First-principles data

DFT (r2SCAN) gives cation-deficient wurtzite AlN with 2.08% of cation sites vacant to compensate O on 6.25% of anion sites (fully relaxed Al47N45O3 supercell) (remark: not checked against measurements) a lattice constant a of 3.108 Å and a lattice constant c of 4.969 Å.
DFT (PBEsol) gives Zr-substituted AlN in the zinc blende structure, 6.25% of cation sites, charge-balanced by empty cation sites (2.08% of cation sites) (cell and ions relaxed to zero stress, single Al44Zr3N48 SQS cell) (remark: not checked against measurements) a lattice constant a of 4.416 Å.